Simulation summary

RPBE//rev-vdW-DF2 gives NH3(ads) → NH2(ads) + H(ads) on Mo(321) at a CH2CHCH2 precoverage of 2.7 nm⁻² (in-plane cell area 1.11 nm²) (remark: not checked against measurements) a reaction energy for separately adsorbed reactants and products of -0.85 eV.

DFT-r2SCAN gives Hf migration by the vacancy mechanism in OsAl (Pm-3m) (starting from Hf on Os's site and a vacancy of Os, whose lowest pair has Hf moved to Al's site, rich limits set by the pure elements or spontaneous vacancies, ignoring other compounds) (remark: this method missed its lab check; an upper bound; diffusion in real samples may be far faster) a diffusion activation energy at the equilibrium vacancy concentration under Os-rich conditions of 4.25 eV and a diffusion activation energy at the equilibrium vacancy concentration under Al-rich conditions of 3.36 eV.

r²SCAN ΔSCF on r²SCAN+rVV10 geometries gives a surface Ta atom (bonded to 10 Ta, and to Cl of the adsorbate; 0.1 Å above the adsorbate-free surface's top heavy atom; one of 6 alike) beside the adsorbed product of the step TiCl3* → TiCl2* + Cl* (earlier: TiCl4 dissociates at its bond to Cl) on clean Ta(110) surface (coverage = 0.81/nm2) (remark: its lab check passed, but had no case like this; may be in another magnetic state; the product may have lower forms) a Ta 4f7/2 BE (vs. EF, one-point calibration to experiment) of 22.10 eV, a Ta 4f7/2 CLS relative to the substrate component of 0.53 eV, a Ta 4f7/2 XPS shift due to initial-state effects, measured from the substrate's own peak of 0.61 eV and a final-state contribution to the Ta 4f7/2 core-level shift relative to the substrate peak of -0.08 eV.

HSE06 on r²SCAN geometries gives a Zn atom (with a share of the trapped electrons; neighbours O at 1.95 and 1.97 Å; nearest metal Zn at 2.36 Å; 2.09 Å from the defect) at an O vacancy (charge 0; the missing O was bonded to 1 In and 3 Zn; nearest metals Zn at 1.6 Å, Zn at 2.1 Å, Zn at 2.3 Å, In at 2.6 Å and Zn at 3.3 Å) in In-Zn-O in the amorphous phase (In:Zn at. ratio 1:5) (remark: such values missed their lab check; a learned potential made the glass) a C_Q(⁶⁷Zn) of 43.3 MHz and an asymmetry parameter η of the electric field gradient tensor of 0.27.

HISS gives a threefold-coordinated Ge atom with one dangling bond and three Ge neighbours, near the interface between GeO2 and Ge(001) (0.9 Å into the Ge from interface 1, total charge 0, reaction: Ge-H → bare Ge + H in a nearby bond) (remark: one path at one site in one model; not checked against measurements) a forward energy barrier of 2.33 eV, a reverse reaction barrier of 0.84 eV and a total-energy change from initial to final state of 1.49 eV.

HSE06 ΔSCF on r²SCAN geometries predicts that a Hg dopant on a Ga site in wurtzite GaN (P6_3mc, no. 186) (charge -1, atom: Ga with 4 N at 1.89 to 1.96 Å, 3.2 Å from the defect) (remark: such values missed their lab check, which had only other elements) has a Ga 2p core-level binding energy shift from the defect-free crystal of -0.52 eV.

rev-vdW-DF2 gives ethanethiol adsorbed on clean TaC(100) (adsorbed without dissociation, 0.78/nm²) (remark: the same calculation in r2SCAN+rVV10 missed its lab check) an adsorption energy (negative if bound) of -1.02 eV.

rev-vdW-DF2 predicts that an ordered monolayer of the amine C18H39N (R-NH2 → RNH2*, R = octadecyl) on bare Ag(111) (remark: not checked against measurements; a small difference, which magnifies errors; at one density or more, not every molecule is bonded to the surface) has a reaction energy ΔEr per molecule inserted into the monolayer (from 3.97 to 4.63 molecules/nm², negative if downhill) of -1.7 eV and a reaction energy ΔEr per molecule inserted into the monolayer (from 4.63 to 5.56 molecules/nm², negative if downhill) of -2.5 eV.

r²SCAN+rVV10 + harmonic transition-state theory on rescaled rev-vdW-DF2 geometries and vibrations gives O penetration into Ru(0001) (10.5 oxygen adatoms per square nanometer (6 per cell), all left on the surface but the most weakly bound, which moves from its best buried site no deeper than 2.15 Å to its best site 2.15 to 4.3 Å deep) (remark: not checked against measurements) a common logarithm of the first-order rate constant (s⁻¹) at 200 °C of -10.6, a common logarithm of the first-order rate constant (s⁻¹) at 300 °C of -6.5 and a common logarithm of the first-order rate constant (s⁻¹) at 400 °C of -3.6.

LAK on r²SCAN geometries gives an O atom (bonded to 3 In and 1 Ga; 2.86 Å from the defect) at an O vacancy holding one H (charge +1; as H on metal; the missing O was bonded to 3 In and 1 Ga; nearest metals In at 2.1 Å, In at 2.3 Å, In at 2.3 Å, Ga at 2.4 Å and Ga at 3.7 Å) in amorphous In-Ga-Zn-O (In:Ga:Zn = 3:2:1) (remark: such values missed their lab check; a learned potential made the glass) a C_Q(¹⁷O) of -1.61 MHz.

DFT-r2SCAN gives an O atom (bonded to 2 Ga and 1 Zn; 2.94 Å from the defect) at an O vacancy (charge +2; the missing O was bonded to 2 Ga and 1 Zn; nearest metals Zn at 2.5 Å, Ga at 2.9 Å, Ga at 2.9 Å, Zn at 2.9 Å and Ga at 3.1 Å) in Ga-Zn-O in the amorphous phase (Ga:Zn at. ratio 1:1) (remark: such values missed their lab check; a learned potential made the glass; includes a lasting rearrangement of the glass) a C_Q(¹⁷O) of 6.35 MHz and an asymmetry parameter η of the electric field gradient tensor of 0.31.

r²SCAN ΔSCF on r²SCAN+rVV10 geometries predicts that a surface Hf atom (bonded to 6 O, and to N of the adsorbate; 1.4 Å below the adsorbate-free surface's top heavy atom; one of 2 alike) beside intact adsorbed benzotriazole on HfO2(-111) (monoclinic, clean surface) (coverage = 0.76/nm2) (remark: its lab check passed, but had no case like this; at best metastable, as a reacted form is lower; less sure for a transition metal in a compound) has a Hf 4f7/2 CLS relative to the substrate component of 0.12 eV, a Hf 4f7/2 XPS shift due to initial-state effects, measured from the substrate's own peak of 0.08 eV and a final-state contribution to the Hf 4f7/2 core-level shift relative to the substrate peak of 0.04 eV.

r²SCAN on r²SCAN+rVV10 geometries gives a C atom (in C5H9N2, which has no bond to the surface; bonded to H, C and N; one of 2 alike) of reacted 1,3-dimethylimidazol-2-ylidene (turned into C5H9N2 (with H from the slab, with no bond to the surface)) on (001)-oriented anatase TiO2 after surface hydroxylation (4.7 × 10¹⁴ terminal OH groups/cm²) (coverage = 0.78/nm2) (remark: the real surface's full reconstruction is left out; other products may be lower) a ground-state Bader charge of C of 0.35 e, a Bader charge of C with the core hole (hole charge included) of -0.77 e and a number of electrons gained by the adsorbate on core-hole formation from Bader analysis, which overestimates the charge transfer of 0.09.

optB86b-vdW on r²SCAN geometries gives Rh migration by the interstitial mechanism in Ti (P63/mmc) (remark: not checked against measurements; activation energies built on it missed their lab check) a barrier to long-range 3D migration of 0.30 eV.

G0W0@r²SCAN + r²SCAN relaxation energies predicts that a S dopant on a N site in Si2CN4 (Aea2, no. 41) (substitutional site 8b, coordination number 1 with C ligands, mean bond length at the site 1.21 Å) (remark: the carriers may be the host's own; a charge may not be stable; the host's gap may be too narrow; not converged with the cell's size; not checked against measurements) has a double acceptor level (-1/-2) above Ev of 5.75 eV.

optB88-vdW//rev-vdW-DF2 gives AlH3Br(ads) → AlH3(ads) + Br(ads) on Al-terminated D023-ZrAl3(110) (remark: the same calculation in rev-vdW-DF2 missed its lab check) an Ea from the adsorbed reactant of 0.10 eV.

optB88-vdW//rev-vdW-DF2 predicts that the surface reaction SiH3CH3* → SiH2CH3* + H* on the (110) face of CsCl-type RuSi with mixed Ru–Si termination and 8.2 preadsorbed CH3 per nm² (in-plane cell area 0.97 nm²) (remark: the same calculation in rev-vdW-DF2 missed its lab check on clean surfaces' barriers; the surface itself rearranges; the layer rearranges into a higher form than its reference, and a lower one may exist) has an Ea from the adsorbed reactant of 0.30 eV, a reverse activation energy relative to the separately adsorbed products of 0.57 eV, a transition-state energy referenced to the vapour-phase reactant of 0.00 eV and a transition-state destabilization relative to the clean surface, both energies referenced to the gas (positive = less stable) of 1.10 eV.

r²SCAN+rVV10 gives the etch step (*O)SiF3 + HCl(g) + H2O(g) → *OH + H2O(g) + SiClF3(g) (HCl breaking the last Si-O back bond, with H2O as the proton's relay; once the site has reacted with 2 HF) on a-SiO2 surface, OH coverage 4.1 nm⁻² (site with one Si atom initially bonded to three F (1.56, 1.57, 1.57 Å) and one O (1.60 Å), 1.45 nm² surface cell) (remark: not checked against measurements; one patch of a glass that a learned potential made; one site of one small amorphous model; the surface is metastable, as it has a lower form) a reaction energy at infinite separation of both reactants and products of 0.35 eV, an energy of the adsorbed products relative to the separated reactants, before desorption of -0.42 eV and a combined desorption energy of the two gas-phase products of 0.77 eV.

DFT-HSE06 predicts that a vacancy on a Si site near the interface of pseudomorphic Si on Si0.75Ge0.25(001) (at a depth of 7.6 Å in the Si0.75Ge0.25 from interface 1, with 1 Ge + 3 Si as nearest neighbors) (remark: one site in one model; a broken-symmetry spin state) has a net spin polarization N↑ − N↓ in charge state 0 of 0.00 μ_B, a shortest distance between neighboring atoms across the vacancy, Si-Ge, charge state 0 of 2.92 Å and a peak single-atom spin from Hirshfeld population analysis, on Si, in the 0 charge state of -0.43 μ_B.

DFT-r2SCAN predicts that AlAs (F-43m) with 6.25% of the Al atoms replaced by Zn (1.4×10²¹ cm⁻³) (periodic neutral impurities, r2SCAN lattice of the undoped host, spin-orbit coupling neglected) (remark: the same calculation in HSE06 missed its lab check) has a calculated shift in band-gap energy when the undoped host is given as many holes, balanced by a uniform negative background charge of 0.049 eV, a hole optical effective mass (undoped host, same hole concentration, jellium background) of 0.583 m0 and a ħω_p (unscreened, undoped host with jellium background, equal hole density) of 1.80 eV.

DFT-PBEsol predicts that P at the Rh/SiO2 coincidence phase boundary, (111) plane of Rh against the O-terminated (0001) plane of α-quartz SiO2 (1 solute per 0.81 nm², 13:4 surface unit cell match, twist angle 13.9°, SiO2 strain -1.5% and -1.5%) (remark: not checked against measurements; an idealized interface, with no sites tried inside the SiO2; a lower, rearranged form isn't counted; may depend strongly on the coverage) has a segregation energy at the preferred site with respect to the substitutional position in bulk Rh (negative = exothermic) of -1.42 eV.

LAK with a full core hole on r²SCAN geometries gives an O atom (of a hydroxyl; neighbours In at 2.12 Å (which has 5 O), In at 2.25 Å (6 O), In at 2.44 Å (6 O); H at 1.042 Å; 1.04 Å from the defect) at interstitial H (charge +1; as a hydroxyl; nearest metals In at 2.6 Å, In at 2.6 Å, In at 2.7 Å, In at 2.7 Å and In at 2.8 Å) in amorphous In-Ga-Zn-O (In:Ga:Zn = 5:1:3) (broadened by 1 eV, energy scale aligned to the experimental peak of ZnO) (remark: not checked against measurements; a learned potential made the glass) an O K-edge XANES peak height (absolute cross section, peak 1 of 4) of 0.77 Mb, a X-ray absorption cross-section σ at the 2nd of 4 O K-edge peaks of 0.78 Mb, an O K-edge NEXAFS cross section at the 3rd of 4 maxima of 1.29 Mb and a σ_peak (O K-edge, peak 4 of 4) of 0.41 Mb.

r²SCAN+rVV10 gives a short-circuited metal-insulator-metal stack (metal: Mo(110), insulator: wurtzite Al0.67Sc0.33N(0001)) (8 cation planes thick, ordered alloy with zigzag chains of the rarer cation, bcc Mo strained to fit the film, abrupt single-domain model, with Ta in place of the metal of the electrode's first plane at its top interface, polarized toward the top interface, planes counted from the interface that the polarization points away from) (remark: not checked against measurements) a plane-resolved DOS at E = EF in cation plane no. 1 of 0.041 per eV per cation, a plane-resolved DOS at E = EF in cation plane no. 2 of 0.0043 per eV per cation, a plane-resolved DOS at E = EF in cation plane no. 3 of 0.00055 per eV per cation, a plane-resolved DOS at E = EF in cation plane no. 4 of 7.9e-05 per eV per cation, a plane-resolved DOS at E = EF in cation plane no. 5 of 0.00018 per eV per cation and a plane-resolved DOS at E = EF in cation plane no. 6 of 0.00084 per eV per cation.

ωB97M-V//ωB97X-D3(BJ) gives the gas-phase protolysis Sn(N(CH3)2)4 + HCl → Sn(N(CH3)2)3Cl + HN(CH3)2 a ΔrH(298 K) of -96.8 kJ mol⁻¹, a reaction free energy ΔG at 100 °C and 1 bar of -110.5 kJ mol⁻¹, a reaction free energy ΔG at 200 °C and 1 bar of -114.5 kJ mol⁻¹, a reaction free energy ΔG at 300 °C and 1 bar of -118.4 kJ mol⁻¹ and a reaction free energy ΔG at 400 °C and 1 bar of -122.2 kJ mol⁻¹.

DFT-HSE06 predicts that V_O+H near the interface of the HfO2/SiO2/Si(001) stack (model 2) (top interface SiO2/Si(001), no. 1, 0.0 Å on the Si side) (remark: one site in one model; a metastable level; this method missed its lab check) has a thermodynamic transition level ε(+1/0) relative to the Si valence band maximum of 0.92 eV and a thermodynamic transition level ε(0/-1) relative to the Si valence band maximum of 0.79 eV.

r²SCAN+rVV10 predicts that layer-doped Pca21 ZrO2 (Al cation fraction 12.5%, adjacent cation planes parallel to the ab plane filled in succession, charge compensated by vacancies on 3.12% of the O sublattice) (zero stress, Zr28Al4O62 supercell, homogeneous polarization switching via the tetragonal phase) (remark: not checked against measurements; the polar phase is strongly distorted; the reversed state isn't stable) has a kinetic barrier to reach the tetragonal polymorph of 7.6 meV per formula unit.

optB88-vdW//rev-vdW-DF2 gives the H2O* + O* → 2 OH* reaction on rhodium (111) predosed to 11.9 O per nm² (in-plane cell area 1.01 nm²) (remark: the same calculation in rev-vdW-DF2 missed its lab check on clean surfaces' barriers; the layer rearranges into a higher form than its reference, and a lower one may exist; the top lies below the separated reactants or products) a reaction barrier referenced to the separately adsorbed reactants of 0.73 eV, a reverse activation energy relative to the separately adsorbed products of -0.02 eV and a transition-state destabilization relative to the clean surface, both energies referenced to the gas (positive = less stable) of 1.48 eV.

RPBE + transition-state theory with a kT/h prefactor predicts that V_S near the a-HfO2/1L-MoS2 interface (1.5 Å into the monolayer MoS2 from interface 2, total charge 0, reaction: the S vacancy + H2 → 2 H on its cations) (remark: one path at one site in one model; not checked against measurements) has a log10 of the ZPE-corrected forward rate constant in s⁻¹ at 125 °C of 6.3, a log10 of the ZPE-corrected forward rate constant in s⁻¹ at 400 °C of 9.2, a log10 of the backward rate constant in s⁻¹, including ZPE correction, at 125 °C of 2.9 and a log10 of the backward rate constant in s⁻¹, including ZPE correction, at 400 °C of 7.2.

optB86b-vdW on r²SCAN geometries gives a Be dopant on an Al site in Al2Pt (Fm-3m, no. 225) (remark: not checked against measurements) a heat of solution of beryllium (references: bulk Be and bulk Al) of 1.18 eV.

DFT-HSE06 predicts that a C dopant on an Al site adjacent to an O vacancy in corundum (Al2O3) (spin magnetic moments of 0 and 1 μB in charge states +3 and +2, respectively, metastable in charge state +2) (remark: it has rearranged away from the named sites; one charge is never the lowest (negative U); an unsure charge correction; such values missed their lab check) has a PL band width W(0 K) for electron capture by the +3 state of 0.76 eV and a luminescence band width at 0 K for capture of a hole by the defect with charge +2 of 0.81 eV.

r²SCAN+rVV10//rev-vdW-DF2 gives the reaction CH2C(C)C(C)CH2* → 2 CH2CC* on Al/Ru-terminated RuAl(110) (remark: not checked against measurements; the slab's lower magnetic state isn't used) a reaction energy for separately adsorbed reactants and products of 0.52 eV.

DD-PBE0 on HSE06 geometries predicts that La on Zr's site next to Si on Zr's site in monoclinic ZrO2 (P21/c) (charge 0, spin 1/2, about C1 symmetry, nucleus: La with 8 O at 2.22 to 2.94 Å, part of the defect, 4.59 Å from the atom with the most spin) (remark: a lower, rearranged state exists; the isotropic part lacks core polarization) has a ¹³⁹La isotropic hyperfine coupling constant of 21.0 MHz and an anisotropic ¹³⁹La hyperfine coupling constant b (A∥ = a + 2b) of 9.67 MHz.